Ge6SnTe8 (R-3), sheet, 1 layer by HSEsol => VBM depth below vacuum 5.38 eV
trigonal Sr3HfFe2O9 (P-3m1), Fe-site Ru (Ru_Fe), on 1 of 6 sublattice sites by MVS => net magnetic moment of the simulation cell (spin only) 22 Bohr magnetons
stannite Cu2ZnGeTe4, Zn-site Pt (Pt_Zn), on 1 of 4 sublattice sites by HSE06 => calculated gap between the highest occupied and lowest unoccupied levels 0.000 eV
monoclinic La2Co2PbGe3Si2 (C2) by MACE-MPA-0 (machine-learned potential) => ΔEf -0.48 eV atom⁻¹
monoclinic Ge5As (C2/m) by PBEsol => cell volume per atom 19.1 Å³/atom
monoclinic La3Ni7Cu2 (C2/m), Ni-site Co (Co_Ni) (6-fold site), on 1 of 21 sublattice sites by PBEsol => energy of substitution 0.46 eV
tetragonal Li2CrF6 (P42/mnm), neutral F vacancy (V_F) (site 1 of 2), 36-site supercell, all Δμ = 0 relative to the elemental phases by HSE06 (remark: doubtful: it includes the strain energy of another functional's geometry) => ΔEf 2.46 eV
(110)-oriented tetragonal Ir4Rh5Ni surface (P4/mmm), 3.8 Å thick film by r2SCAN => DOS near EF (about ±0.2 eV) 1.446 states/eV per atom, near-EF spin polarization -32.47 %, maximum local spin moment 0.875 Bohr magnetons
(010)-oriented monoclinic RbO2F2 surface (C2/m), 6.6 Å thick film by HSE06 => DOS near EF (about ±0.2 eV) 0.369 states/eV per atom
(10-10)-oriented hexagonal VRu3 surface (P63/mmc), 4.7 Å thick film by PET-MAD-S 1.6 (machine-learned potential) => surface energy per unit area 2.71 J/m^2
hexagonal Sc3Zr (P-6m2) by HSE06 => calculated VBM–CBM gap 0.00 eV
Y2VIr3 (R-3m), neutral Y-on-V antisite, 24-atom cell by r²SCAN+SOC => DOS near EF (about ±0.4 eV) 0.535 states/eV per atom